crystal, symmetry, method, result
Sc3Cu2In3, "P-62m, hexagonal", DFT-r2SCAN, number of 5p electrons per indium atom in filled states 2.5; occupied In 5p band center relative to the Fermi level -2.66 eV
La2CuSi3, Imm2, DFT-r2SCAN, number of 5d electrons per lanthanum atom in filled states 2.3; occupied La 5d band center relative to the Fermi level -2.37 eV; number of 4f electrons per lanthanum atom in filled states 0.2; occupied La 4f band center relative to the Fermi level -1.87 eV; number of 3d electrons per copper atom in filled states 9.7; occupied Cu 3d band center relative to the Fermi level -3.44 eV
Cs2PbCuF6, "I4/mmm, tetragonal", r2SCAN+U, number of 5p electrons per cesium atom in filled states 5.9; VBM-referenced center of mass of the occupied Cs 5p partial DOS -6.56 eV; number of 6s electrons per lead atom in filled states 1.9; VBM-referenced center of mass of the occupied Pb 6s partial DOS -5.34 eV; number of 6p electrons per lead atom in filled states 0.7; VBM-referenced center of mass of the occupied Pb 6p partial DOS -4.44 eV
ZrNiIrAl, "F-43m, cubic", DFT-r2SCAN, number of 3p electrons per aluminum atom in filled states 2.4; VBM-referenced center of mass of the occupied Al 3p partial DOS -3.65 eV